Crystal, Case, Functional, Remark, Result
a-Ga-Zn-O (cation ratio Ga:Zn = 2:1), "Ga atom (neighbours O at 1.79, 1.84 and 1.90 Å; H at 1.64 Å; nearest metal Ga at 3.00 Å; 1.64 Å from the defect) at an O vacancy holding one H (charge +1; as H on metal; the missing O was bonded to 3 Ga; nearest metals Ga at 1.8 Å, Ga at 2.0 Å, Ga at 2.3 Å, Ga at 3.3 Å and Zn at 3.4 Å)", r2SCAN meta-GGA, such values missed their lab check; a learned potential made the glass, ⁷¹Ga NMR quadrupolar coupling parameter C_Q 20.5 MHz; EFG asymmetry parameter η 0.38
"near-interfacial V_O in an amorphous Al₂O₃/InGaZnO₄ bilayer, both layers amorphous", "2.4 Å into the amorphous InGaZnO4 from interface 1, total charge +2, reaction: H in the O vacancy + H on a nearby anion → the vacancy + H2", r2SCAN meta-GGA, one path at one site in one model; the reactants have a lower arrangement; not checked against measurements, ΔE‡ (forward) 0.91 eV; energy of reaction (final minus initial state) 0.71 eV
the gas-phase dissociation Htfac → CF3C(OH)CHC(O)CH2 + H, parent molecule: trifluoroacetylacetone (enol), r2SCAN-D4//ωB97X-D3(BJ), not checked against measurements, BDE(0 K) 3.84 eV
isolated neutral Ti–V diatomic system, "lowest electronic state found, classical scattering, repulsive part of the potential, vs. center-of-mass energy", scalar-relativistic r2SCAN, not checked against measurements, momentum transfer cross-section σmt at a collision energy of 100 eV 2.93 Å²; momentum transfer cross-section σmt at a collision energy of 300 eV 1.80 Å²; momentum transfer cross-section σmt at a collision energy of 1000 eV 0.974 Å²; momentum transfer cross-section σmt at a collision energy of 3000 eV 0.468 Å²